Q: What does r²SCAN give for Cr4 S3 Se3 (R3) (+0.8% uniaxial strain along [0001])?
A: The lattice parameter along the a axis is 6.101 Å, the cell parameter along the c axis is 17.38 Å, the ρ_calc is 4.812 g/cc, the mean nearest-neighbour (NN) spacing is 2.439 Å, the shortest center-to-vertex distance in the Se coordination polyhedron is 2.494 Å and the first-shell Se bond distance (max.) is 2.541 Å.

Task: estimate the PBEsol+D3(BJ)-ATM result for Al1 Ga1 In2 O6 (P-6m2).
Answer: bulk modulus 198 GPa